- Mn$_{2}$IrPtSn$_{2}$ in #115: hybrid DFT (HSE06) V/N 20.1 Å^3/atom
- Ca$_{2}$Pd$_{2}$Bi in #127: DFT-PBEsol V/N 22.3 Å^3/atom
- Nb2C in Pnma: PET-OMat-S (machine-learned potential) V/N 14.3 Å^3/atom
- BaMgAgGe$_{2}$ in #119: DFT (r2SCAN) V/N 23.6 Å^3/atom
- PtAuAg$_{2}$ in #166: DFT-PBEsol V/N 16.1 Å^3/atom
- Hf$_{2}$CuGa$_{2}$ in #127: DFT (r2SCAN) V/N 17.0 Å^3/atom
- CaThI$_{6}$ in #12: r2SCAN+D3(BJ) V/N 44.7 Å^3/atom
- YIn$_{3}$Ir$_{4}$O$_{14}$ in #166: SevenNet-l3i5 (machine-learned potential) V/N 11.9 Å^3/atom
- Hf2RhAu3 in P4mm: DFT (r2SCAN) V/N 17.8 Å^3/atom
- Mn$_{2}$Fe$_{2}$Co$_{3}$ in #139: MEAM (force field) V/N 11.6 Å^3/atom
- MgCuP in #186: r2SCAN+D3(BJ)-ATM V/N 14.6 Å^3/atom
- TaCo in #63: DFT (r2SCAN) V/N 13.9 Å^3/atom